Calculated properties

Task: estimate the r2SCAN meta-GGA result for rhombohedral MgSn2 [R-3m].
Answer: interband ε2 at 0.5 eV 0.82, interband ε2 at 0.75 eV 8.3, interband ε2 at 1 eV 17, interband ε2 at 1.25 eV 27, interband ε2 at 1.5 eV 39 and interband ε2 at 2 eV 48

Task: estimate the r2SCAN meta-GGA result for hexagonal Ru7B3 [P63mc].
Answer: interband ε2 at 3 eV 20 and interband ε2 at 5 eV 11

Task: estimate the r2SCAN meta-GGA result for orthorhombic Sr2Mg3 [Fdd2].
Answer: interband ε2 at 0.5 eV 102, interband ε2 at 0.75 eV 48, interband ε2 at 1 eV 28, interband ε2 at 1.25 eV 17, interband ε2 at 1.5 eV 11 and interband ε2 at 2 eV 5.2

Q: What does r2SCAN meta-GGA give for orthorhombic Ti2VMo3 [Cmmm]?
A: The interband ε2 at 3 eV is 21 and the interband ε2 at 5 eV is 14.